Simulation summary

* alpha-alumina (R$\bar{3}$c), Ru replacing Al (RuAl), net spin 1 μB at charge -2 and 2 μB at charge -3, in a metastable form at charge -2: DD-r2SCAN (remark: one charge is never the lowest (negative U)) generalized coordinate change ΔQ, charge states -2/-3 3.75 amu^½ Å, maximum ionic displacement between the -2 and -3 charge states 0.30 angstrom
* beta-Ga2O3 (C2/m), As on O's site, on the O site with 3 Ga neighbours at a mean 1.91 Å, net spin 0 μB at charge +3 and 1 μB at charge +2, in a metastable form at charge +3: r2SCAN (remark: it has rearranged away from the named sites; one charge is never the lowest (negative U)) generalized coordinate change ΔQ, charge states +3/+2 4.94 amu^½ Å, maximum ionic displacement between the +3 and +2 charge states 0.42 angstrom